| formula | symmetry | system | method | result |
|---|---|---|---|---|
| MgB<sub>2</sub>C<sub>2</sub> | Pnnm | P = 20 GPa | r2SCAN | lattice constant a 4.468 Å; lattice constant b 6.645 Å; lattice constant c 2.715 Å; density 2.883 g/cm³; mean distance to the nearest neighbour 1.680 Å; shortest distance from Mg to its first shell of neighbours 2.233 Å |
| WPtMo<sub>2</sub>S<sub>8</sub> | P-6m2 | - | rVV10 | lattice constant a 3.259 Å; lattice constant c 24.70 Å; density 6.048 g/cm³; mean distance to the nearest neighbour 2.449 Å |